{"formula": "an O vacancy near the interface of amorphous Al2O3 on amorphous InGaZn4O7", "case": "0.4 Å into the amorphous Al2O3 from interface 2", "xc": "HISS", "remark": "one site in one model; shallow levels aren't counted; a nearby site is lower; a lower state of another sort isn't counted; includes a wider rearrangement of the stack; a lower structure may be missing", "stable defect charge from VBM to CBM of amorphous InGaZn4O7 [e]": 2}
{"formula": "near-interfacial V_O defect with one F atom added, a-HfO2 on a-InGaZn4O7", "case": "within non-crystalline HfO2, 1.0 Å from interface no. 1", "xc": "HISS", "remark": "one site in one model; shallow levels aren't counted", "stable defect charge from VBM to CBM of amorphous InGaZn4O7 [e]": 1}